Computed values

We ran DFT (r2SCAN) on SiS₂ (I-42d) (at 6 GPa) and found that its conduction-band effective mass is 0.40 m₀.
We ran PET-OMAD-S+D3(BJ) (machine-learned potential) on VNO₂F₆ (Cmmm) (at 0.5 GPa) and found that its volume per atom is 12.4 Å³/atom.